Task: estimate the HISS result for an O dangling bond (backed by one Si) with added CH3 near the interface of SiO2 on Si(001) (4.0 Å into the amorphous SiO2 from interface 1) (remark: one site in one model; the site was built around H, so may be tight; a lower structure may be missing; not checked against measurements).
Answer: passivation reaction energy (negative if exothermic) exchanging atoms with graphite and H2 molecules (Fermi level at mid-gap of Si) -1.71 eV and reaction energy ΔE of defect + CH4 → passivated defect + 1/2 H2 (Fermi level at Si midgap, negative when exothermic) -0.25 eV